Computed values

Compound	Space group	Case	Method	Remark	Result
gas-phase dissociative electron attachment e⁻ + RuCpMe(CO)2 → RuMe(CO)2 + Cp⁻	-	-	r2SCAN-D4//ωB97X-D3(BJ)	not checked against measurements	thermochemical reaction threshold ΔE(0 K) 2.37 eV
pristine TiN (100) facet	-	N atom (bonded to N, and to Ti of the surface) of intact adsorbed N2O, coverage = 0.86/nm2	r2SCAN ΔSCF on r2SCAN+rVV10 geometries	its lab check passed, but had no case like this; at best metastable, as a reacted form is lower	N 1s binding energy (referenced to the Fermi level, calibrated to one measured line) 397.71 eV; N 1s chemical shift referenced to the substrate's own N 1s line 0.49 eV; initial-state contribution to the N 1s core-level shift relative to the substrate peak 0.41 eV; final-state term of ΔEB(N 1s) relative to the substrate peak 0.08 eV
hydrolysis of the Si–O bond in the SiO2 cluster model Si(OH)2F-OSi(OH)3 by H2O in aqueous solution	-	microsolvated by 3 additional waters, in pure water, associative channel, not the lowest located	DLPNO-CCSD(T)/CBS//B3LYP-D4 plus ωB97M-V/SMD solvation	this method missed its lab check	ΔG‡ at 25 °C (maximum rise in G from the reactants or any prior minimum) 67.9 kJ/mol
cubic GaN (100) slab model (rock salt, Fm-3m, 12 cation layers, no substrate)	-	nothing adsorbed on either face	r2SCAN+rVV10	not checked against measurements; the k-mesh can miss a band edge	ionisation energy (mean of both faces) 4.82 eV; electron affinity E_vac − EC (avg. of both sides) 4.25 eV; calculated E_gap (counting any surface states) 0.58 eV
non-crystalline Al2O3 on top of a single MoS2 monolayer	-	model's 24 Al atoms bonded to five O in the amorphous Al2O3 in a stack	PBEsol on HSE06+D3(BJ) geometries	atoms' shifts narrowly missed their lab check; one small model of the interface; the frozen core made Al's shifts 12% off in test molecules	mean initial-state Al 2p binding energy shift relative to the average in the amorphous Al2O3 interior 0.03 eV; lowest initial-state contribution to the aluminum 2p chemical shift from the mean peak position inside the amorphous Al2O3 -0.58 eV; maximum initial-state Al 2p XPS chemical shift, measured from the mean peak position inside the amorphous Al2O3 0.75 eV
gaseous tris(dimethylamido)(methyl)tin (SnMe(NMe2)3)	-	Sn atom (bonded to 3 N and C), isolated gas-phase molecule	r2SCAN+rVV10	-	shortest Sn–N bond length 2.03 Å; longest Sn-N bond distance 2.04 Å; Sn-C bond distance 2.14 Å
Ir	Fm-3m	freestanding 0.68 nm (110) film, 5 ML thick	r²SCAN	magnetic here, unlike the bulk, perhaps spuriously	geometry-optimised interlayer separation (layers 1 and 2 from the top) 1.138 Å; geometry-optimised interlayer separation (layers 2 and 3 from the top) 1.450 Å; geometry-optimised interlayer separation (layers 3 and 4 from the top) 1.450 Å
In1 P1	-	Cu at an interstitial site, defects of charge +1, ignoring scattering from mobile carriers	HSE06 (partly with r2SCAN force constants) + T-matrix and Boltzmann transport	the same calculation in r2SCAN missed its lab check on dopants that give free carriers; the defect's scattering is probably a little low; rough, as it relaxed to another structure than r2SCAN's; that move may be an artifact of one k-point	critical defect concentration for a 10% drop in κL at 300 K 1.2e+18 cm⁻³; critical defect concentration for a 50% drop in κL at 300 K 3.8e+19 cm⁻³
Al1 N1	-	complex formed by an O-for-N substitution and an Al vacancy, charge 0, spin 1, about Cs symmetry, nucleus: Al with 4 N at 1.82 to 1.92 Å, 3.14 Å from the atom with the most spin, mean of 2 alike	r2SCAN on HSE06 geometries	the isotropic part lacks core polarization	isotropic hyperfine parameter a for ²⁷Al -5.98 MHz; ²⁷Al anisotropic hyperfine constant b (A∥ = a + 2b) -0.25 MHz
C40 NbSi2	P6222	-	GGA-PBEsol	not checked against measurements	G/A (ballistic) across (0001) 0.369 ×10¹⁵ S/m²; G/A (ballistic) across (10-10) 0.364 ×10¹⁵ S/m²; G/A (ballistic) across (11-20) 0.375 ×10¹⁵ S/m²; G/A (ballistic) across (10-11) 0.392 ×10¹⁵ S/m²; ballistic conductance per area, mean over all planes 0.385 ×10¹⁵ S/m²
surface reaction cyclo[CH2CH2CH2CHCH](ads) → cyclo[CH2CH2CHCHCH](ads) + H(ads) on Mo(111)	-	-	harmonic transition-state theory on optB88-vdW//rev-vdW-DF2	the same calculation in rev-vdW-DF2 missed its lab check on barriers	base-10 logarithm of the forward reaction rate constant in s⁻¹ at 200 °C 10.6; base-10 logarithm of the forward reaction rate constant in s⁻¹ at 300 °C 11.0; base-10 logarithm of the forward reaction rate constant in s⁻¹ at 400 °C 11.3; lg(k_rev/s⁻¹) at 300 °C, site-normalised, unit coverages 7.8; base-10 logarithm of the reactive sticking coefficient at 300 °C 0.0
a shorted capacitor of wurtzite Al0.67Sc0.33N (0001) between Al(111) electrodes	-	8 cation planes thick, ordered alloy with zigzag chains of the rarer cation, fcc Al strained to fit the film, abrupt single-domain model, with 1/3 N added for each outermost cation at its top interface, at the top electrode	LDA on r2SCAN+rVV10 geometries	the same calculation in r2SCAN+rVV10 missed its lab check; an electrode reconstructed; includes any change in the interface's bonding	n-type SBH difference between polarization states (away from minus toward the electrode) -0.02 eV
α-cristobalite SiO2(101) with 4.9 single Si-OH groups per nm²	-	reaction O-Mo(NtBu)2(NMe2)* + H2S → O-Mo(NtBu)2(SH)* + HNMe2 (co-reactant's ligand exchange; following O-H* + Mo(NtBu)2(NMe2)2 → O-Mo(NtBu)2(NMe2)* + HNMe2; the grafted Mo is bonded to one O of the surface), 1.63 nm² slab cell	transition-state theory on HSE06-D3(BJ)//r2SCAN+rVV10	r2SCAN+rVV10 missed its lab check on barriers; the products lie above the transition state	log10 of the rate constant in s⁻¹ from an intermediate at 300 °C 7.8; log10 of the rate constant in s⁻¹ from an intermediate at 400 °C 8.4
Al1 As1	-	B at an interstitial site, q = +1	HSE	from a small supercell, whose images affect the defect strongly	on-site force constant of B along the softest direction 2.3 eV/Å²; on-site force constant of B along the intermediate principal axis 2.3 eV/Å²; on-site IFC of B (stiffest axis) 36.3 eV/Å²
bare Ru(0001)	-	reaction [C7H5O]* + HfCl4 → Cl* + [C7H5O]HfCl3* at a full inhibitor layer of benzaldehyde (bound by benzaldehyde → C7H5O* + ½ H2; 2.5 per nm²), 1.57 nm² cell	optB88-vdW//r2SCAN+rVV10	not checked against measurements; an unconfirmed saddle	ΔETS (vs. separated reactants) -0.16 eV; activation energy from the adsorbed state 1.06 eV
InGaZnO4 quenched into the amorphous state at 270 K ps⁻¹	-	O atom (bonded to 1 In and 2 Ga; 2.51 Å from the defect) at an O vacancy holding one H (charge -1; as H on metal; the missing O was bonded to 2 In, 1 Ga and 1 Zn; nearest metals Zn at 1.8 Å, In at 1.8 Å, Ga at 1.9 Å, In at 2.7 Å and Ga at 3.3 Å)	r²SCAN	not checked against measurements; a learned potential made the glass; it may ionize in a larger cell; metals trap two of the electrons, and in HSE06 such forms are almost never as stable as charge +1; includes a lasting rearrangement of the glass; without the cell's charged background, about 0.2 eV higher per unit of positive charge; with the core hole its sign may differ	initial-state O 1s core-level binding energy shift relative to the O average in the defect-free film 0.03 eV; initial-state O 1s core-level shift (CLS) from the same atom's binding energy in the pristine structure -0.15 eV
Hf0.5Zr0.5O2 with the monoclinic P21/c structure, La acceptors on 12.5% of the cation sublattice, O-site vacancies (3.12%) providing charge compensation	-	0 GPa, Hf14Zr14La4O62 quasirandom supercell, single configuration	HSE06 on r2SCAN+rVV10 geometries	not checked against measurements	calculated E_gap (counting any defect levels) 5.16 eV
the gas-phase dissociative ionization e⁻ + CuCp(OH2) → CuCp⁺ + H2O + 2 e⁻	-	-	ωB97M-V//ωB97X-D3(BJ)	not checked against measurements	thermochemical reaction threshold ΔE(0 K) 8.35 eV
tetragonal ZrO2:Zn,Mo (P42/nmc, 3.12% Zn and 3.12% Mo relative to all cations)	-	0 GPa, Zr30ZnMoO64 quasirandom supercell, single configuration	r2SCAN+rVV10	-	ECN(O) 3.2; mean interatomic distance from O to its bonded neighbors 2.127 Å
Ge atom inserted into amorphous InGaZnO4	-	Fermi energy at midgap	r2SCAN+rVV10 on r2SCAN geometries	not checked against measurements; a learned potential made the glass; the cell was lower at charge +3, which isn't counted	lowest-energy charge state 4 e
W5Si3	I4/mcm	stoichiometric crystal	r2SCAN + transition-state theory with r2SCAN vibrations	this method missed its lab check on diffusion in compounds; leaves out a mechanism that could be faster; a lower path may exist	activation energy for net-transport (non-tracer) diffusion of Si in the basal plane at 300 °C 6.72 eV; log10[D_Si (cm² s⁻¹)] for net mass transport, not tracer diffusion, at 100 °C, ⊥ c -87.6; log10[D_Si (cm² s⁻¹)] for net mass transport, not tracer diffusion, at 300 °C, ⊥ c -56.1; log10[D_Si (cm² s⁻¹)] for net mass transport, not tracer diffusion, at 400 °C, ⊥ c -47.3; D0,⟂c(Si), net-transport diffusion coefficient, not tracer 1000 cm²/s; activation volume for Si diffusion perpendicular to the c axis, net transport rather than tracer 0.87 atomic volumes
gaseous TiBr4	-	name: titanium tetrabromide	r2SCAN-D4//ωB97X-D3(BJ)	not checked against measurements	first adiabatic ionization energy 10.17 eV; electron affinity at the fixed neutral geometry 2.09 eV; adiabatic electron affinity EA_ad 2.58 eV; vertical detachment energy (VDE) of the anion 2.80 eV
monoclinic HfO2 (P21/c) alloyed with Y and P at 9.38% and 9.38% of the metal sites, respectively	-	0 GPa, Hf26Y3P3O64 quasirandom supercell, single configuration	r2SCAN+rVV10	-	average Born effective charge of Y 3.92 e; average Born effective charge of Hf 5.09 e; average Born effective charge of P 4.05 e; average Born effective charge of O -2.44 e
bare (-111) surface of monoclinic ZrO2	-	C atom (bonded to O and 2 C, and to O of the surface) of intact adsorbed hexafluoroacetylacetone (enol), coverage = 0.75/nm2	HSE06 ΔSCF on r2SCAN+rVV10 geometries	its lab check passed, but had no case like this; at best metastable, as a reacted form is lower	C 1s XPS binding energy referred to the vacuum level of the surface before adsorption and calibrated to a single measured peak 293.97 eV